{"compound": "Li2FeAlO4", "space_group": "C2221", "method": "r2SCAN+U", "formation energy [eV/atom]": -2.45}
{"compound": "Ba₃(BO₃)P", "space_group": "P6₃/mmc, no. 194", "method": "DFT-HSE06", "calculated least direct gap [eV]": 2.52, "calculated band gap with spin-orbit coupling [eV]": 2.27}
{"compound": "CaAlRhO₄", "space_group": "Pnma, no. 62", "method": "DFT-r2SCAN", "shear modulus [GPa]": 102, "Young's modulus [GPa]": 261}
{"compound": "V₂Sb", "space_group": "I4/mmm, no. 139", "method": "DFT-r2SCAN", "formation energy [eV/atom]": -0.28}